Simulation summary

compound; space group; theory; remark; ΔHf [eV atom⁻¹]
Hg2Mg3SSe4; #160; LDA; doubtful: it includes the strain energy of another functional's geometry; -0.85
As4Sr3Tl2; #12; r²SCAN; doubtful: it includes the strain energy of another functional's geometry; -0.79